Computed values

Crystal  Space group  Case  Functional  Remark  Result
Ca₃Mg₂Al  P4/mmm  (110) face, 5.4 Å thick film  DFT (LDA)  -  near-Fermi-level density of states (DOS, window half-width ≈ 0.2 eV) 1.075 states/eV per atom
La₃Al₂Sn₂  Immm  -  DFT (r2SCAN)  -  near-Fermi-level density of states (DOS, window half-width ≈ 0.2 eV) 0.875 states/eV per atom
PtNi₃  C2/m  -  hybrid DFT (HSE06)  -  near-Fermi-level density of states (DOS, window half-width ≈ 0.2 eV) 0.258 states/eV per atom; spin polarization P close to the Fermi level -11.62 %; largest local magnetic moment (spin contribution) 1.104 Bohr magnetons
TiTaSi  P4/nmm  (100) face, 10.7 Å thick film  hybrid DFT (HSE06)  -  near-Fermi-level density of states (DOS, window half-width ≈ 0.2 eV) 0.534 states/eV per atom
fcc Pt  -  (111) face, 9.0 Å thick film  TM  -  near-Fermi-level density of states (DOS, window half-width ≈ 0.2 eV) 1.850 states/eV per atom
La₃FeAl₃Si₂  P6̄2m  -  HISS  -  near-Fermi-level density of states (DOS, window half-width ≈ 0.2 eV) 0.317 states/eV per atom
Ir₇Rh₃  C2/m  (100) face, 13.5 Å thick film  DFT (LDA)  -  near-Fermi-level density of states (DOS, window half-width ≈ 0.2 eV) 1.240 states/eV per atom
CaRhNiSi2  I-4m2  (100) surface, 5.9 Å film  r2SCAN+rVV10  -  near-Fermi-level density of states (DOS, window half-width ≈ 0.2 eV) 0.490 states/eV per atom
La₂PdCuGe₂  P6̄m2  (112̄0) face, 4.3 Å thick film  DFT (PBEsol)  -  near-Fermi-level density of states (DOS, window half-width ≈ 0.2 eV) 1.139 states/eV per atom
Mg₂YCu₂Ge₂  R3̄m  (112̄0) face, 10.5 Å thick film  DFT (r2SCAN)  -  near-Fermi-level density of states (DOS, window half-width ≈ 0.2 eV) 0.271 states/eV per atom
FeCo₃Pd₂  P3m1  -  DFT (r2SCAN)  -  near-Fermi-level density of states (DOS, window half-width ≈ 0.2 eV) 0.762 states/eV per atom; spin polarization P close to the Fermi level -65.09 %; largest local magnetic moment (spin contribution) 3.094 Bohr magnetons
NbCoP  P6̄2m  (101̄0) face, 15.6 Å thick film  DFT (PBEsol)  -  near-Fermi-level density of states (DOS, window half-width ≈ 0.2 eV) 1.058 states/eV per atom
NiPS  Pca2₁  (100) face, 10.9 Å thick film  hybrid DFT (HSE06)  -  near-Fermi-level density of states (DOS, window half-width ≈ 0.2 eV) 0.206 states/eV per atom
HfCoSi  I4/mmm  (100) face, 3.7 Å thick film  mBEEF  -  near-Fermi-level density of states (DOS, window half-width ≈ 0.2 eV) 1.162 states/eV per atom
Ag₂GeSbS₄  Pmn2₁  (010) face, 12.0 Å thick film  DFT (r2SCAN)  -  near-Fermi-level density of states (DOS, window half-width ≈ 0.2 eV) 0.135 states/eV per atom
Ru₂CoNi  R3̄m  (112̄0) face, 7.8 Å thick film  DFT (r2SCAN)  -  near-Fermi-level density of states (DOS, window half-width ≈ 0.2 eV) 1.142 states/eV per atom; spin polarization P close to the Fermi level -9.70 %; largest local magnetic moment (spin contribution) 1.988 Bohr magnetons
YPd6Zn5  -  (010) film, about 12 Å thick ({110} on the underlying tetragonal axes), with Li for the outermost Pd  DFT (r2SCAN)  -  near-Fermi-level density of states (DOS, window half-width ≈ 0.2 eV) 0.426 states/eV per atom
SrZn₃  Pmmn  (100) face, 10.7 Å thick film  hybrid DFT (HSE06)  -  near-Fermi-level density of states (DOS, window half-width ≈ 0.2 eV) 0.410 states/eV per atom
TiTe₄  P4/mcc  (110) face, 13.7 Å thick film  mBEEF  -  near-Fermi-level density of states (DOS, window half-width ≈ 0.2 eV) 0.262 states/eV per atom
V5Al2  C2/m  -  DFT (PBEsol)  -  near-Fermi-level density of states (DOS, window half-width ≈ 0.2 eV) 1.191 states/eV per atom; isotropic shear modulus μ (Hill approximation) 65.20 GPa; Young's modulus (Voigt–Reuss–Hill average) 173.0 GPa; Hill-averaged Poisson ratio 0.327; vL (polycrystal) 6.868 km s⁻¹; transverse wave speed cT in a polycrystalline solid 3.482 km s⁻¹
MnRu₂As  Fm3̄m  (110) face, 4.2 Å thick film  DFT (PBEsol)  -  near-Fermi-level density of states (DOS, window half-width ≈ 0.2 eV) 1.167 states/eV per atom; spin polarization P close to the Fermi level 49.15 %; largest local magnetic moment (spin contribution) 3.352 Bohr magnetons
BaAg₂Al₂  P4/nmm  (100) face, 6.9 Å thick film  HSEsol  -  near-Fermi-level density of states (DOS, window half-width ≈ 0.2 eV) 0.520 states/eV per atom
Fe₈Sn  I4/mmm  (100) face, 11.3 Å thick film  hybrid DFT (HSE06)  -  near-Fermi-level density of states (DOS, window half-width ≈ 0.2 eV) 0.308 states/eV per atom; spin polarization P close to the Fermi level -30.12 %; largest local magnetic moment (spin contribution) 3.319 Bohr magnetons
Sr₄Au₂N  I4/mmm  -  DFT (r2SCAN)  -  near-Fermi-level density of states (DOS, window half-width ≈ 0.2 eV) 0.450 states/eV per atom
Pd₅Au₂Zn₂  C2/m  (010) face, 7.9 Å thick film  DFT (r2SCAN)  doubtful  near-Fermi-level density of states (DOS, window half-width ≈ 0.2 eV) 0.364 states/eV per atom
YScAg4  Cmmm  -  r2SCAN+rVV10  -  near-Fermi-level density of states (DOS, window half-width ≈ 0.2 eV) 0.381 states/eV per atom
ScHfCu  I4mm  (110) face, 6.7 Å thick film  DFT (PBEsol)  -  near-Fermi-level density of states (DOS, window half-width ≈ 0.2 eV) 1.184 states/eV per atom
Pd₂NiSb₆  P3̄1m  (101̄0) face, 11.4 Å thick film  DFT (r2SCAN)  -  near-Fermi-level density of states (DOS, window half-width ≈ 0.2 eV) 0.529 states/eV per atom
RuCoNi₂  R3̄m  (101̄0) face, 4.4 Å thick film  DFT (PBEsol)  -  near-Fermi-level density of states (DOS, window half-width ≈ 0.2 eV) 1.800 states/eV per atom; spin polarization P close to the Fermi level -32.02 %; largest local magnetic moment (spin contribution) 1.884 Bohr magnetons
W₂Mo₂Co  Cm  -  hybrid DFT (HSE06)  -  near-Fermi-level density of states (DOS, window half-width ≈ 0.2 eV) 0.500 states/eV per atom; spin polarization P close to the Fermi level -0.61 %; largest local magnetic moment (spin contribution) 2.114 Bohr magnetons
Fe₂AlSi  P4/mmm  (110) face, 15.7 Å thick film  DFT (r2SCAN)  -  near-Fermi-level density of states (DOS, window half-width ≈ 0.2 eV) 0.553 states/eV per atom; spin polarization P close to the Fermi level -3.42 %; largest local magnetic moment (spin contribution) 2.299 Bohr magnetons
GdMn₂Si₂  I4/mmm  -  DFT (PBEsol)  -  near-Fermi-level density of states (DOS, window half-width ≈ 0.2 eV) 0.536 states/eV per atom; spin polarization P close to the Fermi level -4.75 %; largest local magnetic moment (spin contribution) 6.938 Bohr magnetons